Calculated properties

r2SCAN+rVV10 run on amorphous Al57Ti29Hf14 oxide (remark: a learned potential made the glass; this method failed its lab check; its conductivities tend to be low) finished: κAF at 100 K = 0.463 W m-1 K-1, κAF at 150 K = 0.727 W m-1 K-1, κAF at 200 K = 0.932 W m-1 K-1, κAF at 250 K = 1.09 W m-1 K-1, κAF at 400 K = 1.34 W m-1 K-1, κAF at 500 K = 1.42 W m-1 K-1
r2SCAN+rVV10 run on amorphous Hf50Si50 oxynitride with 50% N (remark: a learned potential made the glass; this method failed its lab check; its conductivities tend to be low) finished: κAF at 600 K = 0.866 W m-1 K-1
r2SCAN+rVV10 run on glassy Al₀.₆₉Zr₀.₁₆Ti₀.₁Hf₀.₀₅O₁.₆₅₅ (remark: a learned potential made the glass; this method failed its lab check; its conductivities tend to be low) finished: κAF at 100 K = 0.472 W m-1 K-1, κAF at 150 K = 0.739 W m-1 K-1, κAF at 200 K = 0.947 W m-1 K-1, κAF at 250 K = 1.10 W m-1 K-1, κAF at 400 K = 1.36 W m-1 K-1, κAF at 500 K = 1.45 W m-1 K-1
r2SCAN+rVV10 run on amorphous Al63Sc23Si14 oxynitride with 50% N (remark: a learned potential made the glass; this method failed its lab check; its conductivities tend to be low) finished: κAF at 600 K = 1.62 W m-1 K-1
r2SCAN+rVV10 run on amorphous Hf39Zr36La25 oxynitride with 6% N (remark: a learned potential made the glass; this method failed its lab check; its conductivities tend to be low) finished: κAF at 100 K = 0.409 W m-1 K-1, κAF at 150 K = 0.560 W m-1 K-1, κAF at 200 K = 0.670 W m-1 K-1, κAF at 250 K = 0.746 W m-1 K-1, κAF at 400 K = 0.865 W m-1 K-1, κAF at 500 K = 0.901 W m-1 K-1
r2SCAN+rVV10 run on glassy Ge₂₄Sb₁₃Te₆₃ (remark: a learned potential made the glass; this method failed its lab check; its conductivities tend to be low) finished: κAF at 600 K = 0.154 W m-1 K-1
r2SCAN+rVV10 run on glassy Zn₀.₅In₀.₂₉Ga₀.₂₁O₁.₂₅ (remark: a learned potential made the glass; this method failed its lab check; its conductivities tend to be low) finished: κAF at 600 K = 0.861 W m-1 K-1
r2SCAN+rVV10 run on glassy As₂₃Sb₃₄Se₄₃ (remark: a learned potential made the glass; this method failed its lab check; its conductivities tend to be low) finished: κAF at 600 K = 0.167 W m-1 K-1
r2SCAN+rVV10 run on glassy Si₀.₄₇B₀.₂₉Al₀.₁₆Ge₀.₀₈O₁.₇₇₅ (remark: a learned potential made the glass; this method failed its lab check; its conductivities tend to be low) finished: κAF at 100 K = 0.382 W m-1 K-1, κAF at 150 K = 0.521 W m-1 K-1, κAF at 200 K = 0.616 W m-1 K-1, κAF at 250 K = 0.686 W m-1 K-1, κAF at 400 K = 0.810 W m-1 K-1, κAF at 500 K = 0.857 W m-1 K-1
r2SCAN+rVV10 run on glassy N₀.₅₅Si₀.₄₅ (mass density 2.443 g cm⁻³) (remark: a learned potential made the glass; this method failed its lab check; its conductivities tend to be low) finished: κAF at 100 K = 0.402 W m-1 K-1, κAF at 150 K = 0.641 W m-1 K-1, κAF at 200 K = 0.825 W m-1 K-1, κAF at 250 K = 0.962 W m-1 K-1, κAF at 400 K = 1.20 W m-1 K-1, κAF at 500 K = 1.29 W m-1 K-1
r2SCAN+rVV10 run on amorphous In72Ga12Sn9Zn7 oxide (remark: a learned potential made the glass; this method failed its lab check; its conductivities tend to be low) finished: κAF at 100 K = 0.443 W m-1 K-1, κAF at 150 K = 0.576 W m-1 K-1, κAF at 200 K = 0.667 W m-1 K-1, κAF at 250 K = 0.728 W m-1 K-1, κAF at 400 K = 0.821 W m-1 K-1, κAF at 500 K = 0.848 W m-1 K-1
r2SCAN+rVV10 run on glassy Hf₀.₅₆La₀.₃₅Si₀.₀₉O₁.₈₂₅ (remark: a learned potential made the glass; this method failed its lab check; its conductivities tend to be low) finished: κAF at 100 K = 0.397 W m-1 K-1, κAF at 150 K = 0.532 W m-1 K-1, κAF at 200 K = 0.630 W m-1 K-1, κAF at 250 K = 0.698 W m-1 K-1, κAF at 400 K = 0.804 W m-1 K-1, κAF at 500 K = 0.835 W m-1 K-1
r2SCAN+rVV10 run on glassy As₃₂Si₂₅Te₄₃ (remark: a learned potential made the glass; this method failed its lab check; its conductivities tend to be low) finished: κAF at 600 K = 0.130 W m-1 K-1
r2SCAN+rVV10 run on amorphous Sn62In38 oxide (remark: a learned potential made the glass; this method failed its lab check; its conductivities tend to be low) finished: κAF at 100 K = 0.442 W m-1 K-1, κAF at 150 K = 0.589 W m-1 K-1, κAF at 200 K = 0.691 W m-1 K-1, κAF at 250 K = 0.763 W m-1 K-1, κAF at 400 K = 0.876 W m-1 K-1, κAF at 500 K = 0.910 W m-1 K-1
r2SCAN+rVV10 run on glassy Ge₁₂S₅₃Sb₂₂Se₁₃ (remark: a learned potential made the glass; this method failed its lab check; its conductivities tend to be low) finished: κAF at 100 K = 0.138 W m-1 K-1, κAF at 150 K = 0.151 W m-1 K-1, κAF at 200 K = 0.157 W m-1 K-1, κAF at 250 K = 0.160 W m-1 K-1, κAF at 400 K = 0.164 W m-1 K-1, κAF at 500 K = 0.165 W m-1 K-1
r2SCAN+rVV10 run on glassy Si₀.₇₂Ca₀.₁₇Y₀.₁₁OxNy (N/(N+O) = 0.59) (remark: a learned potential made the glass; this method failed its lab check; its conductivities tend to be low) finished: κAF at 600 K = 1.18 W m-1 K-1
r2SCAN+rVV10 run on glassy Si₀.₆₂Na₀.₂Li₀.₁₈O₁.₄₃ (remark: a learned potential made the glass; this method failed its lab check; its conductivities tend to be low) finished: κAF at 100 K = 0.436 W m-1 K-1, κAF at 150 K = 0.601 W m-1 K-1, κAF at 200 K = 0.714 W m-1 K-1, κAF at 250 K = 0.795 W m-1 K-1, κAF at 400 K = 0.937 W m-1 K-1, κAF at 500 K = 0.989 W m-1 K-1
r2SCAN+rVV10 run on glassy Ga₂₈Ge₈Se₄₄Si₂₀ (remark: a learned potential made the glass; this method failed its lab check; its conductivities tend to be low) finished: κAF at 600 K = 0.249 W m-1 K-1
r2SCAN+rVV10 run on glassy In₀.₇₅Zn₀.₂₅O₁.₃₇₅ (remark: a learned potential made the glass; this method failed its lab check; its conductivities tend to be low) finished: κAF at 600 K = 0.897 W m-1 K-1
r2SCAN+rVV10 run on amorphous In55Sn45 oxide (remark: a learned potential made the glass; this method failed its lab check; its conductivities tend to be low) finished: κAF at 100 K = 0.439 W m-1 K-1, κAF at 150 K = 0.578 W m-1 K-1, κAF at 200 K = 0.675 W m-1 K-1, κAF at 250 K = 0.743 W m-1 K-1, κAF at 400 K = 0.849 W m-1 K-1, κAF at 500 K = 0.881 W m-1 K-1
r2SCAN+rVV10 run on glassy Si–N–H (42 at.% Si, 35 at.% N and 23 at.% H, mass density 2.465 g cm⁻³) (remark: a learned potential made the glass; this method failed its lab check; its conductivities tend to be low) finished: κAF at 100 K = 0.392 W m-1 K-1, κAF at 150 K = 0.586 W m-1 K-1, κAF at 200 K = 0.725 W m-1 K-1, κAF at 250 K = 0.825 W m-1 K-1, κAF at 400 K = 1.00 W m-1 K-1, κAF at 500 K = 1.06 W m-1 K-1
r2SCAN+rVV10 run on glassy As₁₉Te₈₁ (remark: a learned potential made the glass; this method failed its lab check; its conductivities tend to be low) finished: κAF at 100 K = 0.128 W m-1 K-1, κAF at 150 K = 0.132 W m-1 K-1, κAF at 200 K = 0.133 W m-1 K-1, κAF at 250 K = 0.134 W m-1 K-1, κAF at 400 K = 0.135 W m-1 K-1, κAF at 500 K = 0.135 W m-1 K-1
r2SCAN+rVV10 run on glassy Al₀.₄₈Ge₀.₄Zr₀.₁₂O₁.₇₆ (remark: a learned potential made the glass; this method failed its lab check; its conductivities tend to be low) finished: κAF at 600 K = 1.16 W m-1 K-1
r2SCAN+rVV10 run on amorphous Sn80Hf20 oxide (remark: a learned potential made the glass; this method failed its lab check; its conductivities tend to be low) finished: κAF at 100 K = 0.418 W m-1 K-1, κAF at 150 K = 0.566 W m-1 K-1, κAF at 200 K = 0.674 W m-1 K-1, κAF at 250 K = 0.751 W m-1 K-1, κAF at 400 K = 0.875 W m-1 K-1, κAF at 500 K = 0.913 W m-1 K-1
r2SCAN+rVV10 run on amorphous Sb22Ge20Se43S15 (remark: a learned potential made the glass; this method failed its lab check; its conductivities tend to be low) finished: κAF at 100 K = 0.145 W m-1 K-1, κAF at 150 K = 0.155 W m-1 K-1, κAF at 200 K = 0.159 W m-1 K-1, κAF at 250 K = 0.161 W m-1 K-1, κAF at 400 K = 0.163 W m-1 K-1, κAF at 500 K = 0.164 W m-1 K-1
r2SCAN+rVV10 run on glassy Al₀.₅₁Mg₀.₂₉Y₀.₂OxNy (N/(N+O) = 0.23) (remark: a learned potential made the glass; this method failed its lab check; its conductivities tend to be low) finished: κAF at 600 K = 1.34 W m-1 K-1
r2SCAN+rVV10 run on glassy Si₀.₅₈C₀.₄₂ (mass density 2.481 g cm⁻³) (remark: a learned potential made the glass; this method failed its lab check; its conductivities tend to be low) finished: κAF at 100 K = 0.446 W m-1 K-1, κAF at 150 K = 0.677 W m-1 K-1, κAF at 200 K = 0.831 W m-1 K-1, κAF at 250 K = 0.932 W m-1 K-1, κAF at 400 K = 1.08 W m-1 K-1, κAF at 500 K = 1.12 W m-1 K-1
r2SCAN+rVV10 run on glassy Al₀.₅₆B₀.₂₂Y₀.₂₂O₁.₅ (remark: a learned potential made the glass; this method failed its lab check; its conductivities tend to be low) finished: κAF at 600 K = 1.19 W m-1 K-1
r2SCAN+rVV10 run on amorphous Hf70Al22Zr8 oxide (remark: a learned potential made the glass; this method failed its lab check; its conductivities tend to be low) finished: κAF at 600 K = 0.987 W m-1 K-1
r2SCAN+rVV10 run on glassy Al₀.₈Mg₀.₁₄Sr₀.₀₆O₁.₄ (remark: a learned potential made the glass; this method failed its lab check; its conductivities tend to be low) finished: κAF at 600 K = 1.66 W m-1 K-1
r2SCAN+rVV10 run on glassy As₂₉Ge₂₈Se₄₃ (remark: a learned potential made the glass; this method failed its lab check; its conductivities tend to be low) finished: κAF at 600 K = 0.172 W m-1 K-1
r2SCAN+rVV10 run on glassy Ge₄₈Se₂₇Te₂₅ (remark: a learned potential made the glass; this method failed its lab check; its conductivities tend to be low) finished: κAF at 100 K = 0.170 W m-1 K-1, κAF at 150 K = 0.180 W m-1 K-1, κAF at 200 K = 0.184 W m-1 K-1, κAF at 250 K = 0.185 W m-1 K-1, κAF at 400 K = 0.188 W m-1 K-1, κAF at 500 K = 0.188 W m-1 K-1